First-principles data

PBE gives the (010) surface of WMoSi4 (space group Cmmm) (7.8 Å film) a density of states within about 0.2 eV of the Fermi energy of 0.480 states/eV per atom.
PBEsol predicts that FeCoPt$_{2}$(110) surface (space group Pmmm) (t$_{film}$ = 6.5 Å) has a density of states within about 0.2 eV of the Fermi energy of 1.022 states/eV per atom, a spin polarization P close to the Fermi level of -62.89 % and a largest local magnetic moment (spin contribution) of 3.039 μB.
vdW-DF-cx predicts that Be$_{2}$Cr(10$\bar{1}$0) surface (space group P6$_{3}$/mmc) (t$_{film}$ = 10.9 Å) (remark: doubtful) has a density of states within about 0.2 eV of the Fermi energy of 0.466 states/eV per atom.
PBE gives the (100) surface of NbSiAs (space group P4/nmm) (5.2 Å film) a density of states within about 0.2 eV of the Fermi energy of 0.814 states/eV per atom.
r2SCAN gives TiCu$_{2}$Al(110) surface (space group P4mm) (t$_{film}$ = 4.1 Å) a density of states within about 0.2 eV of the Fermi energy of 0.714 states/eV per atom.
rev-vdW-DF2 predicts that a sheet of VGe2As (space group R3m) (1 layer) has a density of states within about 0.2 eV of the Fermi energy of 0.411 states/eV per atom.
vdW-DF-cx predicts that L12 Ni$_{3}$Fe (space group Pm$\bar{3}$m) has a density of states within about 0.2 eV of the Fermi energy of 0.748 states/eV per atom, an average v$_{F}$ of 3.248 10⁵ m/s, a spin polarization P close to the Fermi level of -59.41 % and a largest local magnetic moment (spin contribution) of 2.818 μB. Experiment gives it an ordered moment of 2.97 μB (Cu3Au type (L1_2), for Fe, 298 K, neutron diffraction and magnetization).
PBEsol predicts that CoNiAl$_{2}$(001) surface (space group P2$_{1}$) (t$_{film}$ = 13.7 Å) has a density of states within about 0.2 eV of the Fermi energy of 0.691 states/eV per atom.
PBEsol predicts that a (10$\bar{1}$0)-oriented film of PtCuSn$_{2}$ (t ≈ 11 Å, outermost Sn atoms replaced with Si) has a density of states within about 0.2 eV of the Fermi energy of 0.447 states/eV per atom.
WC gives L12 scandium trialuminide(111) surface (t$_{film}$ = 14.1 Å) a density of states within about 0.2 eV of the Fermi energy of 0.410 states/eV per atom.
WC gives FeB-type hafnium monosilicide a density of states within about 0.2 eV of the Fermi energy of 0.212 states/eV per atom.
vdW-DF predicts that TaVP$_{2}$(100) surface (space group Imm2) (t$_{film}$ = 4.9 Å) has a density of states within about 0.2 eV of the Fermi energy of 1.124 states/eV per atom.